{"compound": "boundary diffusion of Mg in hcp Ru along the (11-22)[1-100] symmetric tilt boundary", "method": "PBEsol", "remark": "the same calculation in r2SCAN missed its lab check", "energy of the segregated solute minus that at its most stable site in bulk Ru [eV]": -0.50}